Computed values

Q: What does PBEsol+D3 give for CdSnBr6 (space group P-3, No. 147) (remark: doubtful: it includes the strain energy of another functional's geometry)?
A: The total energy with respect to the R-3-ordered phase is -6.155 meV atom⁻¹.

Task: estimate the PBEsol result for Rb2CdPb (space group Cmcm).
Answer: G_Hill 6.55 GPa, Hill-averaged Young's modulus 16.70 GPa, Voigt-Reuss-Hill Poisson ratio ν_VRH 0.274, aggregate compressional wave velocity VP 2.068 km s⁻¹, shear sound speed (polycrystalline) 1.154 km s⁻¹ and elastic Debye temperature θD 110.6 K